Computed values

compound & case & functional & result \\
\hline
aqueous [Al(C5H7O2)2(H2O)2]⁺ & octahedral, singlet, ligand bound by 4 carbonyl O; ligand, in any protonation state: acetylacetonate & B3LYP-D4/C-PCM with no outer waters & shortest bond length from Al to the ligand's carbonyl O 1.850 Å; longest bond length from Al to the ligand's carbonyl O 1.870 Å; Al–O$_{w}$ bond distance 1.979 Å \\
[Al(C$_{5}$H$_{7}$O$_{2}$)(OH)(H$_{2}$O)$_{3}$]⁺ cation in water & octahedral, singlet, ligand bound by 2 carbonyl O; ligand, in any protonation state: acetylacetonate & B3LYP-D4/C-PCM with no outer waters & shortest bond length from Al to the ligand's carbonyl O 1.866 Å; longest bond length from Al to the ligand's carbonyl O 1.876 Å; Al–O(hydroxide) bond distance 1.777 Å; d$_{min}$(Al–OH2) 1.976 Å; largest Al–O$_{w}$ bond distance 1.995 Å \\